According to harmonic transition-state theory on rev-vdW-DF2, the reaction Ni(iPr-amd)* + H* → Ni* + HiPr-amd* on Ni-terminated δ-Ni2Si(100) (axes b < a < c) (HiPr-amd: N,N'-diisopropylacetamidine, iPr-amd: N,N'-diisopropylacetamidinate) (remark: this method missed its lab check on barriers; the saddle is only one stage's, and another may be higher; DFT didn't follow the whole path) has a log10 of the forward rate constant in s⁻¹ (200 °C, per site at unit coverages) of 2.5, a log10 of the forward rate constant in s⁻¹ (300 °C, per site at unit coverages) of 4.5, a log10 of the forward rate constant in s⁻¹ (400 °C, per site at unit coverages) of 5.9 and a log10 of the backward rate constant in s⁻¹ (300 °C, per site at unit coverages) of 6.0.
According to harmonic transition-state theory on r²SCAN+rVV10//rev-vdW-DF2, the reaction vtms* → Si(CH3)2(CHCH2)* + CH3* on Cu(111) (vtms: vinyltrimethylsilane, SiC5H12) (remark: the same calculation in rev-vdW-DF2 missed its lab check on barriers) has a log10 of the forward rate constant in s⁻¹ (200 °C) of -1.9, a log10 of the forward rate constant in s⁻¹ (300 °C) of 0.6, a log10 of the forward rate constant in s⁻¹ (400 °C) of 2.3, a log10 of the backward rate constant in s⁻¹ (300 °C, per site at unit coverages) of 1.6 and a log10 of the reaction probability per collision from the gas (300 °C) of -9.2.
At the harmonic transition-state theory on optB88-vdW//rev-vdW-DF2 level, Ta(NH₂)F₄(ads) → Ta(NH)F₄(ads) + H(ads) on ε-TaN(10-11) (N termination) (remark: the same calculation in rev-vdW-DF2 missed its lab check on barriers) shows a log10 of the forward rate constant in s⁻¹ (200 °C) of -1.2, a log10 of the forward rate constant in s⁻¹ (300 °C) of 1.3, a log10 of the forward rate constant in s⁻¹ (400 °C) of 3.0 and a log10 of the backward rate constant in s⁻¹ (300 °C, per site at unit coverages) of -7.4.
At the harmonic transition-state theory on optB88-vdW//rev-vdW-DF2 level, the reaction Ni(dmap)* + H* → Ni* + Hdmap* on Al/Ni-terminated NiAl(110) (Hdmap: 1-dimethylamino-2-propanol, dmap: 1-dimethylamino-2-propoxide) (remark: the same calculation in rev-vdW-DF2 missed its lab check on barriers) shows a log10 of the forward rate constant in s⁻¹ (200 °C, per site at unit coverages) of -4.5, a log10 of the forward rate constant in s⁻¹ (300 °C, per site at unit coverages) of -1.4, a log10 of the forward rate constant in s⁻¹ (400 °C, per site at unit coverages) of 0.7 and a log10 of the backward rate constant in s⁻¹ (300 °C, per site at unit coverages) of 9.4.
At the harmonic transition-state theory on rev-vdW-DF2 level, the reaction MoO2Br2* → MoO2Br* + Br* on Si-terminated Mo3Si(110) (remark: this method missed its lab check on barriers; it probably has a faster way to split) shows a log10 of the forward rate constant in s⁻¹ (200 °C) of 8.0, a log10 of the forward rate constant in s⁻¹ (300 °C) of 8.9, a log10 of the forward rate constant in s⁻¹ (400 °C) of 9.5, a log10 of the backward rate constant in s⁻¹ (300 °C, per site at unit coverages) of 8.6 and a log10 of the reaction probability per collision from the gas (300 °C) of 0.0.
At the harmonic transition-state theory on rev-vdW-DF2 level, Mo(CH₂CHCHCH)(a) → Mo(a) + CH₂CHCHCH(a) on the (110) face of molybdenum (remark: this method missed its lab check on barriers) shows a log10 of the forward rate constant in s⁻¹ (200 °C) of 5.3, a log10 of the forward rate constant in s⁻¹ (300 °C) of 6.6, a log10 of the forward rate constant in s⁻¹ (400 °C) of 7.5 and a log10 of the backward rate constant in s⁻¹ (300 °C, per site at unit coverages) of 6.2.
According to harmonic transition-state theory on rev-vdW-DF2, the reaction SiH2F* → SiHF* + H* on Si-terminated C54-TiSi2(111) (remark: this method missed its lab check on barriers) has a log10 of the forward rate constant in s⁻¹ (200 °C) of 11.4, a log10 of the forward rate constant in s⁻¹ (300 °C) of 11.7, a log10 of the forward rate constant in s⁻¹ (400 °C) of 11.9 and a log10 of the backward rate constant in s⁻¹ (300 °C, per site at unit coverages) of 8.6.
According to harmonic transition-state theory on optB88-vdW//rev-vdW-DF2, the dissociation of adsorbed SiHF₂ into adsorbed SiF₂ and H on the Co/Si-terminated CoSi₂(110) surface (remark: the same calculation in rev-vdW-DF2 missed its lab check on barriers) has a log10 of the forward rate constant in s⁻¹ (200 °C) of 12.3, a log10 of the forward rate constant in s⁻¹ (300 °C) of 12.5, a log10 of the forward rate constant in s⁻¹ (400 °C) of 12.7 and a log10 of the backward rate constant in s⁻¹ (300 °C, per site at unit coverages) of 12.6.